Calculated properties

Compound	Symmetry	System	Functional	Calculated band gap [eV]	experiment
ZrS2	P21/m	-	HSE06	1.82	ZrS2 (P-3m1): band gap = 1.82 eV
Y2Mg4Ca3	-	(0001)-oriented film, around 10 Å in thickness, indices relative to the ordered structure's axes, outermost Ca exchanged for Sr	r²SCAN	0.00	-
AuCuRb2IBr5	Fmm2	-	PBE0	1.95	-
Cu2Ag7	R-3	(0001) facet, thickness t = 13.6 Å	HSE06	0.00	-